{"formula": "TiCl4/(2×2)-O/Ru(0001) with a quarter monolayer of hcp-site O", "case": "molecular adsorption, coverage 0.99 nm⁻²", "xc": "r²SCAN+rVV10", "remark": "partly dissociated, with a bond stretched by over 18%; at best metastable, as a reacted form is lower in r2SCAN+rVV10; a bond of the surface opens", "Bader charge on the adsorbate (net, positive for electron loss) [e]": -0.19, "ΔΦ [eV]": 0.53}
{"formula": "N,N'-dimethylacetamidine adsorbed on α-cristobalite SiO2(101) with 4.9 single silanols per nm²", "case": "molecular adsorption, coverage 0.61 nm⁻²", "xc": "r²SCAN+rVV10", "remark": "at best metastable, as a reacted form is lower in r2SCAN+rVV10", "Bader charge on the adsorbate (net, positive for electron loss) [e]": 0.13, "vacuum-level change caused by the adsorbate [eV]": -0.40}